Computed values

According to r2SCAN+D3(BJ), CaThF6 in Fm-3m, cubic (remark: without LO-TO splitting) has an ω_max(Γ) of 577 cm^-1.